formula; case; method; remark; result
SiH2F* → SiH2* + F* on Mo(321); -; harmonic transition-state theory on RPBE//rev-vdW-DF2; -; "log10(k1/s⁻¹), forward step, T = 200 °C 5.6; log10(k1/s⁻¹), forward step, T = 300 °C 7.0; log10(k1/s⁻¹), forward step, T = 400 °C 7.9; base-10 logarithm of the per-site reverse rate constant in s⁻¹ at 300 °C and unit coverages 3.4"
reaction Ir(CH2CHCH2)3* + O* → Ir(CH2CHCH2)2(CH2CCH2)* + OH* on the Ir(111) surface; -; harmonic transition-state theory on RPBE//rev-vdW-DF2; a lower path, on which other bonds change too, may exist; "log10(kf/s⁻¹) at 200 °C, per site at unit coverages 0.7; log10(kf/s⁻¹) at 300 °C, per site at unit coverages 2.8; log10(kf/s⁻¹) at 400 °C, per site at unit coverages 4.4; base-10 logarithm of the per-site reverse rate constant in s⁻¹ at 300 °C and unit coverages -9.4"
the reaction C6H6* + O* → cyclo[CCHCHCHCHCH]* + OH* on Ru(10-11); -; harmonic transition-state theory on RPBE//rev-vdW-DF2; -; "log10(kf/s⁻¹) at 200 °C, per site at unit coverages -2.6; log10(kf/s⁻¹) at 300 °C, per site at unit coverages 0.1; log10(kf/s⁻¹) at 400 °C, per site at unit coverages 2.1; base-10 logarithm of the per-site reverse rate constant in s⁻¹ at 300 °C and unit coverages 4.7"
reaction CH2CH(CH)O* + O* → CH2CH(C)O* + OH* on the Rh(211) surface; -; harmonic transition-state theory on r2SCAN+rVV10//rev-vdW-DF2; "the same calculation in rev-vdW-DF2 missed its lab check on barriers; the slab's lower magnetic state isn't used"; "log10(kf/s⁻¹) at 200 °C, per site at unit coverages 0.0; log10(kf/s⁻¹) at 300 °C, per site at unit coverages 2.2; log10(kf/s⁻¹) at 400 °C, per site at unit coverages 3.8; base-10 logarithm of the per-site reverse rate constant in s⁻¹ at 300 °C and unit coverages -3.4"
Rh(CH2CHCH2)(CO)2* dissociation into Rh(CH2CHCH2)(CO)* and CO* on the Al/Rh-terminated RhAl(110) surface; -; harmonic transition-state theory on rev-vdW-DF2; this method missed its lab check on barriers; "log10(k1/s⁻¹), forward step, T = 200 °C 10.0; log10(k1/s⁻¹), forward step, T = 300 °C 10.5; log10(k1/s⁻¹), forward step, T = 400 °C 10.9; base-10 logarithm of the per-site reverse rate constant in s⁻¹ at 300 °C and unit coverages 6.1; log10 of the reactive sticking coefficient at 300 °C 0.0"
iodine loss from Al(N(CH3)2)2I* to give Al(N(CH3)2)2* and I* on aluminum-terminated θ-CuAl2(001); -; harmonic transition-state theory on rev-vdW-DF2; this method missed its lab check on barriers; "log10(k1/s⁻¹), forward step, T = 200 °C 5.5; log10(k1/s⁻¹), forward step, T = 300 °C 6.7; log10(k1/s⁻¹), forward step, T = 400 °C 7.6; base-10 logarithm of the per-site reverse rate constant in s⁻¹ at 300 °C and unit coverages 8.5; log10 of the reactive sticking coefficient at 300 °C 0.0"
reaction Al(acac)(CH3)2* → Al(acac)(CH3)* + CH3* on Al/Ir-terminated IrAl(110); acac: acetylacetonate; harmonic transition-state theory on RPBE//rev-vdW-DF2; "a bond is so stretched that an adsorbate may be little more than its pieces; the reactant is unbound in this method, so this means little"; "log10(k1/s⁻¹), forward step, T = 200 °C 11.2; log10(k1/s⁻¹), forward step, T = 300 °C 11.6; log10(k1/s⁻¹), forward step, T = 400 °C 11.9"